Computed values

compound	symmetry	case	method	remark	result
amorphous SiO2	-	one triplet O2 molecule, at one cell's lowest site, centred 3.03 Å from the nearest atom of the undisturbed glass, closest contact O to O 3.00 Å, at rest	r2SCAN+rVV10	a learned potential made the glass; the search can miss sites where the gas takes an electron or reacts	highest harmonic normal-mode frequency of the gas species with the glass network fixed 1630 cm-1; 2nd highest harmonic frequency of the guest (host atoms fixed) 110 cm-1; 3rd highest harmonic vibrational wavenumber of the guest in the rigid glass 100 cm-1; 4th highest harmonic vibrational wavenumber of the guest in the rigid glass 70 cm-1; 5th highest harmonic vibrational wavenumber of the guest in the rigid glass 50 cm-1
β-Si3N4(0001) functionalized with NH2 at 6.0/nm² and NH at 6.0/nm²	-	band of the N-H stretch of hydrogen-bonded NH2 bonded to two Si (the higher in wavenumber of 2 such; one mode per cell) at the reacting site before the step N-MoF5* + N2H4 → N-MoF4(NHNH2)* + HF (earlier: MoF6 binds at N-H and loses F as HF; one surface proton had also moved), 1.5 nm² cell	r2SCAN+rVV10	-	mean length of the bonds involved in the stretch 1.044 angstrom; k_∥ (Cartesian, interatomic, along the bond) 29.1 eV/Å²; HB length (H...N) 1.80 angstrom
cubic diamond (carbon)	-	Mg in an interstitial position (Mg(i)), neutral, 1e20 defects/cm³	r2SCAN + T-matrix and Boltzmann transport	this method missed its lab check	lattice thermal conductivity at 300 K with a boundary scattering length of 20 nm 53.5 W m⁻¹ K⁻¹; lattice thermal conductivity at 300 K with a boundary scattering length of 100 nm 117 W m⁻¹ K⁻¹; lattice thermal conductivity at 300 K with a boundary scattering length of 1000 nm 197 W m⁻¹ K⁻¹
carborundum	F-43m, no. 216	Ge substituting for Si at an intrinsic stacking fault (ISF) on (111), charge 0	HSE06 on r2SCAN geometries (VASP)	not checked against measurements	ΔE_seg (site adjacent to the fault plane, nearest position, negative = segregation favored) -0.007 eV; segregation energy at the lowest-energy site near the fault (negative = bound) -0.017 eV
layered hexagonal phase of AlN with a scandium cation fraction of 16.7%, constrained to stay flat	-	clamped to the wurtzite phase's (0001) plane at -2% biaxial strain, one quasi-random Al40Sc8N48 cell	HSE06 on r2SCAN+rVV10 geometries	this method missed its lab check	theoretical E_g (counting any defect levels) 3.27 eV
amorphous form of HfOF2	-	reaction Hf(hfac)* + F* + Hhfac(g) → Hf(hfac)2* + HF(g) at a top Hf atom (originally bonded to 6 F), 1.39 nm² cell	rev-vdW-DF2//r2SCAN+rVV10	not checked against measurements; a state may be metastable; crowded by its periodic images; one site of one small amorphous model	reaction energy ΔE for taking up the ligand -0.12 eV
gas-phase ion-pair formation e⁻ + ZrF4(SMe2) → ZrF3(SMe2)⁺ + F⁻ + e⁻	-	-	ωB97M-V//ωB97X-D3(BJ)	not checked against measurements	0 K thermochemical threshold energy 9.24 eV
the transition state of the gas-phase oxidative addition Ir(acac) + NH3 → IrH(acac)(NH2)	-	singlet path; acac: acetylacetonate	ωB97X-D3(BJ)	-	breaking N–H bond length 1.47 angstrom; Mayer bond order of the scissile nitrogen–hydrogen bond 0.34; forming Ir–N bond length 2.05 angstrom; MBO of the forming Ir–N bond 0.68; forming Ir–H bond length 1.60 angstrom; MBO of the forming Ir–H bond 0.72